Simulation summary

monoclinic IrTiF5 in C2/m by r2SCAN+U+rVV10 -> ΔHf -2.75 eV per atom
Ru3Si in P63/mmc by r²SCAN -> magnetization M 0.45 μB/atom
monoclinic NbSc2O5 in C2/m by r²SCAN -> crystal density 4.15 g cm⁻³, ΔE vs. competing phases 101 meV/atom, cohesive energy per atom 6.97 eV per atom
tetragonal MoTa2C2 in I4/mmm by r²SCAN -> crystal density 12.94 g cm⁻³, ΔE vs. competing phases 95 meV/atom, cohesive energy per atom 7.82 eV per atom, density of states at the Fermi energy 0.35 per eV per atom
tetragonal Cu2PbO4 in I41/a by r2SCAN+U -> maximum on-site magnetic moment 0.63 Bohr magnetons, μ_0M_s 0.00 T, energy gain of the FM state over the most stable alternative spin configuration -5.1 meV per magnetic atom
cubic Mn3CuNaSe4 in P-43m, (100) surface plane by r²SCAN (remark: perhaps lowered by a distortion) -> surface formation energy 0.51 J/m2
orthorhombic AlGaBN3 in Pmm2 by r²SCAN -> crystal density 3.52 g cm⁻³, ΔE vs. competing phases 249 meV/atom, cohesive energy per atom 5.47 eV per atom
orthorhombic Zn2IrSb in Pmn21 by r2SCAN+rVV10 -> magnetization M 0.00 μB/atom